DFT results

| compound | space group | functional | remark | enthalpy of formation [eV atom⁻¹] |
|---|---|---|---|---|
| Ca6SnSiNF | F-43m | DFT (r2SCAN) | - | -1.34 |
| Cl4 I2 K2 Te1 | I4/mmm | DFT (LDA) | - | -1.31 |
| Sr2MgAl7 | P-4m2 | DFT (LDA) | doubtful: it includes the strain energy of another functional's geometry | -0.24 |
| Cu2 Mg1 O4 Ti1 | I4̄ | hybrid DFT (HSE06) | - | -2.01 |